First-principles data

Calculations on neutral V_{Ge} in CaRu2Ge2 [I4/mmm] (25-atom supercell) with optB86b-vdW yield an electronic DOS in a window of about ±0.4 eV centered on the Fermi energy of 0.676 states/eV per atom.

Calculations on neutral V_{Zr} in ZrSe3 [P21/m] (32-atom supercell) with LDA yield an electronic DOS in a window of about ±0.4 eV centered on the Fermi energy of 0.326 states/eV per atom.

Calculations on W_{Mo} (site 2 of 2) in Mo3VS8 [Imm2] (site fraction 1/6) with r²SCAN+D3(BJ)-ATM yield an electronic DOS in a window of about ±0.4 eV centered on the Fermi energy of 0.222 states/eV per atom.

With LDA, we obtain for CoAl2 [P-3m1] an electronic DOS in a window of about ±0.4 eV centered on the Fermi energy of 0.694 states/eV per atom and a maximum atom-resolved spin moment of 0.002 μB.